## Sr2Mn3O8 (No. 12)
r2SCAN+U results
largest sphere-integrated spin magnetic moment: 2.63 μB

## Ti3Pd3Ge2Si (No. 189)
DFT (r2SCAN) results
atomic volume: 15.2 Å³ per atom